DFT results

Rb₄Cs₄Po(110) slab (I4/m) by DFT-r2SCAN => specific surface energy 0.08 J/m^2
Bi₂MgCs₄(101̄1) slab (R3̄m) by DFT-r2SCAN => specific surface energy 0.13 J/m^2
AlRe₃Mo₁₀(001) slab (P4/mmm) by DFT-r2SCAN => specific surface energy 2.76 J/m^2
actinium oxyfluoride (AcOF) (F4̄3m), (110) surface by DFT-r2SCAN => specific surface energy 0.81 J/m^2
orthorhombic germanium monosulfide(100) slab (Pnma) by r2SCAN+D4 => specific surface energy 0.24 J/m^2
SrAcGaTiO6 (F-43m), (311) surface by DFT-r2SCAN => specific surface energy 1.60 J/m^2
GaAu(011) slab (Pnma) by DFT-PBEsol => specific surface energy 0.86 J/m^2
AcP (Fm-3m), (100) surface by DFT-r2SCAN => specific surface energy 0.63 J/m^2
cinnabar-type mercury selenide(0001) slab by r2SCAN+rVV10 => specific surface energy 0.40 J/m^2
rubidium hexafluoroplumbate (Rb₂PbF₆) (P3̄m1), (0001) surface by DFT-r2SCAN => specific surface energy 0.19 J/m^2
ReB₂S₄(001) slab (P1̄) by r2SCAN+rVV10 => specific surface energy 0.15 J/m^2
Cd₃O₂Se(010) slab (Cmcm) by r2SCAN+rVV10 => specific surface energy 0.38 J/m^2